Task: estimate the hybrid DFT (HSE06) result for substitutional O on the N site neighboring substitutional P on the Si site in β-Si3N4 (charge -1, spin 1/2, on the N site with 3 Si at a mean 1.73 Å, about C1 symmetry, nucleus: N with 2 Si at 1.64 to 1.65 Å, 2.45 Å from the atom with the most spin) (remark: this charge is never the stable one).
Answer: smallest-magnitude principal value of the ¹⁴N hyperfine tensor 30.9 MHz, nitrogen-14 hyperfine interaction tensor eigenvalue with the middle absolute value 30.9 MHz, largest-magnitude principal value of the ¹⁴N hyperfine tensor 44.5 MHz and core-polarization correction to the ¹⁴N Fermi-contact hyperfine coupling -3.85 MHz

Task: estimate the hybrid DFT (HSE06) result for substitutional Ge on the Ga site neighboring a vacant Ga site in hexagonal GaN (charge +1, spin 3/2, about C1 symmetry, nucleus: N with 3 Ga at 1.93 to 1.94 Å, with the most spin) (remark: the ground state is unsure).
Answer: smallest-magnitude principal value of the ¹⁴N hyperfine tensor -1.36 MHz, nitrogen-14 hyperfine interaction tensor eigenvalue with the middle absolute value -1.40 MHz, largest-magnitude principal value of the ¹⁴N hyperfine tensor 37.6 MHz and core-polarization correction to the ¹⁴N Fermi-contact hyperfine coupling -13.3 MHz

Task: estimate the hybrid DFT (HSE06) result for a vacant N site neighboring a vacant Si site in Si2N2O (space group Cmc2_1, No. 36) (charge +1, spin 1, about C1 symmetry, nucleus: N with 2 Si at 1.72 Å, with the most spin).
Answer: smallest-magnitude principal value of the ¹⁴N hyperfine tensor -7.06 MHz, nitrogen-14 hyperfine interaction tensor eigenvalue with the middle absolute value -7.52 MHz, largest-magnitude principal value of the ¹⁴N hyperfine tensor 51.7 MHz and core-polarization correction to the ¹⁴N Fermi-contact hyperfine coupling -19.4 MHz

Q: What does hybrid DFT (HSE06) give for the N self-interstitial in wurtzite AlN (space group P6_3mc, No. 186) (charge -2, spin 1/2, about Cs symmetry, nucleus: N with 4 Al at 1.82 to 1.97 Å, 2.46 Å from the atom with the most spin) (remark: this charge is never the stable one)?
A: The smallest-magnitude principal value of the ¹⁴N hyperfine tensor is 13.7 MHz, the nitrogen-14 hyperfine interaction tensor eigenvalue with the middle absolute value is 13.8 MHz, the largest-magnitude principal value of the ¹⁴N hyperfine tensor is 22.6 MHz and the core-polarization correction to the ¹⁴N Fermi-contact hyperfine coupling is -2.65 MHz.